Nb-Al-Sn compound Nb5AlSn2 (No. 140)
functional: DFT-r2SCAN
density of states within about 0.4 eV of the Fermi level: 0.596 states/eV per atom

Sc4RhPd3 (P4/mmm), Ag substituting for Pd (next to 6 Pd and 8 Sc), 1 in 12
functional: r2SCAN+rVV10
density of states within about 0.4 eV of the Fermi level: 0.615 states/eV per atom

Y-Au-In compound YAuIn (No. 157), neutral Au on the In site (Au_{In}), cell size N_atoms = 27
functional: DFT-r2SCAN
density of states within about 0.4 eV of the Fermi level: 0.456 states/eV per atom

Cd2Si (cadmium silicide) (No. 225)
functional: SCAN
density of states within about 0.4 eV of the Fermi level: 0.213 states/eV per atom

L12 Ir3Sc, neutral Sc on the Ir site (Sc_{Ir}), cell size N_atoms = 32
functional: DFT-HSE06
density of states within about 0.4 eV of the Fermi level: 0.692 states/eV per atom

Zr-Cu-Sn compound ZrCuSn (No. 186), neutral Zr vacancy (V_{Zr}), cell size N_atoms = 36
functional: DFT (LDA)
density of states within about 0.4 eV of the Fermi level: 0.406 states/eV per atom

Zn2Cu9Au3Ba6As10 (No. 3), widely separated impurity pair
functional: DFT-r2SCAN
density of states within about 0.4 eV of the Fermi level: 0.285 states/eV per atom

Al4Ta2C5 (aluminum tantalum carbide) (No. 12)
functional: DFT-HSE06
density of states within about 0.4 eV of the Fermi level: 0.099 states/eV per atom

AuSbTe2 (No. 65), substitutional I on the Te site (I_{Te}), 1/16 substitution
functional: DFT-r2SCAN
density of states within about 0.4 eV of the Fermi level: 0.438 states/eV per atom

Co-Ni-Cu-Al compound CoNi3Cu2Al6 (No. 99)
functional: DFT-PBEsol
density of states within about 0.4 eV of the Fermi level: 0.351 states/eV per atom
spin polarisation near the Fermi level: 3.52 %
largest spin moment on one atom: 0.376 μB

IrGe2 (C2/m), neutral Ir-on-Ge antisite (5-fold site), 36-atom cell
functional: DFT-HSE06
density of states within about 0.4 eV of the Fermi level: 0.327 states/eV per atom

MgZr3N (magnesium zirconium nitride) (No. 63), substitutional Ta on the Zr site (Ta_{Zr}) (15-fold site), 1/18 substitution
functional: DFT-r2SCAN
density of states within about 0.4 eV of the Fermi level: 0.597 states/eV per atom

1T-TaS2 (No. 164), substitutional Pb on the Ta site (Pb_{Ta}), 1/18 substitution
functional: HISS
remark: doubtful: the cells may differ in a second way, such as a distortion that only some of them made, so their differences needn't come from the stated change
density of states within about 0.4 eV of the Fermi level: 0.321 states/eV per atom

Ba2Ir3AgSn4 (P-4m2)
functional: DFT-HSE06
density of states within about 0.4 eV of the Fermi level: 0.568 states/eV per atom

LaLuB4C4 (P4/m)
functional: DFT-PBEsol
density of states within about 0.4 eV of the Fermi level: 0.180 states/eV per atom
energy of mixing from LuB2C2 and LaB2C2 in the P4/mbm structure: 31.08 meV/atom

C15 Rh2Lu (No. 227)
functional: DFT-HSE06
density of states within about 0.4 eV of the Fermi level: 0.515 states/eV per atom